Simulation summary

DFT (r2SCAN) run on Al₂Si₂O₇, (010) surface slab, around 12 Å in thickness, indices relative to the ordered structure's axes finished: CBM depth below vacuum = 2.44 eV
DFT (r2SCAN) run on tetragonal PtCu [I4₁/amd] finished: a-axis lattice constant = 3.771 angstrom, unit-cell parameter c = 7.644 angstrom